TiRbCsF6 in P3m1, (11-20) slab, 12.1 Å film
functional: HSE06 hybrid DFT
E_vac − E_CBM: 2.77 eV

wurtzite MgO in P63mc, (11-20) slab, 8.3 Å film
functional: r2SCAN meta-GGA
E_vac − E_CBM: 2.10 eV
measured: MgO (rocksalt, Fm-3m): electron affinity 0.85 eV (300 K)